We ran transition-state theory on PBEsol with r2SCAN+rVV10's prefactor on a single copper adatom on Ru(0001) whose surface layer is a quarter W (remark: not checked against measurements; the added element's arrangement is assumed) and found that its hopping rate per path in the easiest direction at 25 °C is 3.5e+09 s⁻¹, its hopping rate per path in the easiest direction at 100 °C is 1.2e+10 s⁻¹ and its hopping rate per path in the easiest direction at 250 °C is 5.3e+10 s⁻¹. When a single Ir adatom on Ir(111) is calculated with transition-state theory on r2SCAN+rVV10 (remark: this method missed its lab check on barriers), the hopping rate per path in the easiest direction at 25 °C is 2.7e+06 s⁻¹, the hopping rate per path in the easiest direction at 100 °C is 4.2e+07 s⁻¹, the hopping rate per path in the easiest direction at 250 °C is 9.7e+08 s⁻¹ and the hopping rate per path in the easiest direction at 400 °C is 5.5e+09 s⁻¹. We ran transition-state theory on PBEsol with r2SCAN+rVV10's prefactor on a lone Ru adatom on 3% biaxially compressed Cu(100) (remark: not checked against measurements) and found that its hopping rate per path in the easiest direction at 25 °C is 0.032 s⁻¹, its hopping rate per path in the easiest direction at 100 °C is 21 s⁻¹, its hopping rate per path in the easiest direction at 250 °C is 36000 s⁻¹ and its hopping rate per path in the easiest direction at 400 °C is 2.2e+06 s⁻¹. We ran transition-state theory on r2SCAN+rVV10 on a Mn adatom on Ta(110) (remark: this method missed its lab check on barriers) and found that its hopping rate per path in the easiest direction at 25 °C is 3.2e+07 s⁻¹, its hopping rate per path in the easiest direction at 100 °C is 3.1e+08 s⁻¹, its hopping rate per path in the easiest direction at 250 °C is 4.1e+09 s⁻¹ and its hopping rate per path in the easiest direction at 400 °C is 1.7e+10 s⁻¹. We ran transition-state theory on PBEsol with r2SCAN+rVV10's prefactor on a single Mo adatom on one layer of pseudomorphic Ag on Mo(110) (remark: not checked against measurements; the clean slab's structure differs between functionals; the added element's arrangement is assumed) and found that its hopping rate per path in the easiest direction at 25 °C is 5.5e+07 s⁻¹, its hopping rate per path in the easiest direction at 100 °C is 4.4e+08 s⁻¹, its hopping rate per path in the easiest direction at 250 °C is 4.7e+09 s⁻¹ and its hopping rate per path in the easiest direction at 400 °C is 1.7e+10 s⁻¹. We ran transition-state theory on r2SCAN+rVV10 on a single molybdenum adatom on W(110) whose surface layer is a quarter Zn (remark: not checked against measurements; the added element's arrangement is assumed) and found that its hopping rate per path in the easiest direction at 25 °C is 5.4e-15 s⁻¹, its hopping rate per path in the easiest direction at 100 °C is 1.3e-09 s⁻¹, its hopping rate per path in the easiest direction at 250 °C is 0.0019 s⁻¹ and its hopping rate per path in the easiest direction at 400 °C is 4.8 s⁻¹. We ran transition-state theory on r2SCAN+rVV10 with RPBE's prefactor on a single ruthenium adatom on Co(0001) whose surface layer is a quarter Ta (remark: not checked against measurements; the added element's arrangement is assumed) and found that its hopping rate per path in the easiest direction at 25 °C is 1100 s⁻¹, its hopping rate per path in the easiest direction at 100 °C is 82000 s⁻¹, its hopping rate per path in the easiest direction at 250 °C is 1.1e+07 s⁻¹ and its hopping rate per path in the easiest direction at 400 °C is 1.6e+08 s⁻¹.